We ran TM on RbCd<sub>4</sub>Bi<sub>3</sub> (P4/mmm) and found that its volume is 31.5 Å³/atom.
When HfAgSi<sub>2</sub> (P4/nmm) is calculated with DFT-r2SCAN, the volume is 16.6 Å³/atom.